{"compound": "CoIr3 intermetallic", "space_group": "I4/mmm, tetragonal", "method": "HISS", "net spin moment [Bohr magnetons per atom]": 0.7}
{"compound": "Ga4Al4P5As3", "space_group": "Pmm2", "system": "at 8 GPa", "method": "DFT-r2SCAN", "unit-cell parameter a [angstrom]": 3.818, "unit cell dimension b [angstrom]": 7.637, "c [angstrom]": 10.76, "theoretical density [g/cm^3]": 4.056, "mean distance to the closest neighbouring atom [angstrom]": 2.322, "min. As–1NN distance [angstrom]": 2.369}